{"compound": "GdErB3C2", "space_group": "Pmmm", "system": "2 + 2 superlattice", "method": "HISS", "N(E) within ~0.4 eV of E_F [states/eV per atom]": 0.204, "spin polarization near the Fermi level [%]": 11.13, "largest single-site spin moment (m_max) [μ_B]": 6.978}
{"compound": "FeCo3Al2", "space_group": "P4/mmm", "method": "r2SCAN-L", "N(E) within ~0.4 eV of E_F [states/eV per atom]": 0.345, "spin polarization near the Fermi level [%]": 16.22, "largest single-site spin moment (m_max) [μ_B]": 2.833}
{"compound": "NbMoS4", "space_group": "R-3m", "system": "SL with (m, n) = (1, 1)", "method": "DFT (LDA)", "N(E) within ~0.4 eV of E_F [states/eV per atom]": 0.489}
{"compound": "Zr4S4Se3Te", "space_group": "P3m1", "method": "DFT (LDA)", "N(E) within ~0.4 eV of E_F [states/eV per atom]": 0.211}